Formula, Symmetry, System, Theory, Remark, Surface energy [J/m²]
(001)-oriented VP₄ surface, C2/m, 14.6 Å thick layer, MACE-MPA-0 (machine-learned potential), -, 1.37
(101̄0)-oriented VMoF₆ surface, R3̄, 7.4 Å thick layer, r²SCAN, -, 0.96
(100)-oriented orthorhombic SrCuO₂ surface, -, 8.9 Å thick layer, r2SCAN+D3(BJ)-ATM, -, 1.26
(112̄0)-oriented IrRhCoNi surface, R3m, 7.9 Å thick layer, GGA-PBEsol, -, 2.86
(110)-oriented Cs₃H₂F surface, I4/mmm, 12.2 Å thick layer, TM, doubtful: it includes the strain energy of another functional's geometry, 0.14
Rb2HgGeSe4, I-4, "(100) surface, 15.5 Å film", HSE06, -, 0.14
(112̄0)-oriented Ba₂SrAg surface, R3m, 6.8 Å thick layer, HSE06, doubtful: it includes the strain energy of another functional's geometry, 0.35
(100)-oriented Ga₅N₂P₂As surface, Imm2, 3.6 Å thick layer, LDA, doubtful: it includes the strain energy of another functional's geometry, 0.76
SrIn2N2, P63/mmc, "(11-20) surface, 3.5 Å film", GGA-PBEsol, -, 0.83
(100)-oriented Zr₄Cu₃ surface, I4/mmm, 8.0 Å thick layer, GGA-PBEsol, -, 2.08
(001)-oriented AgSbS₂ surface, P2/c, 10.8 Å thick layer, GGA-PBEsol, -, 0.26
(112̄0)-oriented In₂Ga₂P₃As surface, P3m1, 10.1 Å thick layer, PET-OMAD-S (machine-learned potential), -, 0.55